Within r2SCAN+rVV10, NaCl(100)/Bi₂MoO₆(110) is found to have a W_sep of 0.419 J/m2, a closest atomic contact across the interface of 2.25 angstrom and an interface dipole of -0.130 eV.
B₂TaW₃ (space group Fmm2) was studied in r2SCAN, where its net magnetization equals 0.00 μB per atom.